Calculated properties

We ran GGA-PBEsol on Cd2HgZnSe3S (space group Pmm2) (+2.4% biaxial strain in the (001) plane) (remark: without LO-TO splitting) and found that its highest zone-center phonon is 264 cm⁻¹. When CoNiZn2 (space group P4/mmm) is calculated with HSE06 (remark: without LO-TO splitting), the highest zone-center phonon is 280 cm⁻¹. When ScAgGa (space group P-6m2) (under uniaxial strain of +1.5% in the [1-100] direction) is calculated with PET-MAD-S 1.6 (machine-learned potential) (remark: without LO-TO splitting), the highest zone-center phonon is 204 cm⁻¹. We ran MACE-MPA-0 (machine-learned potential) on LuScV2O8 (space group I-4m2) (remark: without LO-TO splitting) and found that its highest zone-center phonon is 896 cm⁻¹. We ran SevenNet-l3i5 (machine-learned potential) on MgHgSe2 (space group Pmn2_1) (remark: without LO-TO splitting) and found that its highest zone-center phonon is 238 cm⁻¹. When La3As2Bi (space group P-3m1) is calculated with GGA-PBEsol (remark: without LO-TO splitting), the highest zone-center phonon is 171 cm⁻¹. When As2SSe2 (space group R-3m) (biaxially strained by -1.5% in the (0001) plane) is calculated with CHGNet 0.3.0+D3(BJ) (machine-learned potential) (remark: without LO-TO splitting), the highest zone-center phonon is 240 cm⁻¹. We ran GGA-PBEsol on Na3LiSe2 (space group P-4m2) (remark: without LO-TO splitting) and found that its highest zone-center phonon is 291 cm⁻¹. We ran PET-OMAD-S (machine-learned potential) on WV2Si6 (space group C222) (remark: without LO-TO splitting) and found that its highest zone-center phonon is 435 cm⁻¹. We ran r²SCAN on AlInSbBi (space group Pmm2) (-0.8% biaxial strain in the (010) plane) (remark: without LO-TO splitting) and found that its highest zone-center phonon is 299 cm⁻¹. When SnGeSi (space group C2/m) ((100) biaxial strain, ε∥ = -2.4%, ε⊥ = 0) is calculated with GGA-PBEsol (remark: without LO-TO splitting), the highest zone-center phonon is 463 cm⁻¹. When InAl2N3 (space group Cmc2_1) is calculated with GGA-PBEsol (remark: without LO-TO splitting), the highest zone-center phonon is 709 cm⁻¹. We ran HSE06 on Ti4CSb2P (space group P-3m1) (remark: without LO-TO splitting) and found that its highest zone-center phonon is 514 cm⁻¹. When Ru2Si (space group Fm-3m) (at 4 gigapascals) is calculated with HSE06 (remark: without LO-TO splitting), the highest zone-center phonon is 414 cm⁻¹. When Ni2AuSn2 (space group P3m1) is calculated with BLYP (remark: without LO-TO splitting), the highest zone-center phonon is 196 cm⁻¹. We ran r²SCAN on stannite Cu2HgGeS4 (remark: without LO-TO splitting) and found that its highest zone-center phonon is 373 cm⁻¹. We ran r²SCAN on In3GaTeS3 (space group Pm) (biaxially strained by +0.5% in the (001) plane) (remark: without LO-TO splitting) and found that its highest zone-center phonon is 336 cm⁻¹. When Ta2Ir (space group I4/mcm) is calculated with PET-OMat-S (machine-learned potential) (remark: without LO-TO splitting), the highest zone-center phonon is 247 cm⁻¹. When Nb3CuAu2Zn6 (space group Cmmm) is calculated with CHGNet 0.3.0 (machine-learned potential) (remark: without LO-TO splitting), the highest zone-center phonon is 184 cm⁻¹. We ran GGA-PBEsol on RbMgBiBr6 (space group P312) (keeping the CsMgBiBr6 lattice) (remark: without LO-TO splitting) and found that its highest zone-center phonon is 235 cm⁻¹. When Rb2WOCl5 (space group I4mm) is calculated with GGA-PBEsol (remark: without LO-TO splitting), the highest zone-center phonon is 949 cm⁻¹. We ran GGA-PBEsol on InGa5As6 (space group P31m) (under uniaxial strain of -3% in the [11-20] direction) (remark: without LO-TO splitting) and found that its highest zone-center phonon is 274 cm⁻¹. We ran PET-OMat-S (machine-learned potential) on Co2VSi2 (space group I4/mmm) (remark: without LO-TO splitting) and found that its highest zone-center phonon is 556 cm⁻¹. When CsClF2 (space group R-3m) is calculated with r²SCAN+D4 (remark: without LO-TO splitting), the highest zone-center phonon is 453 cm⁻¹.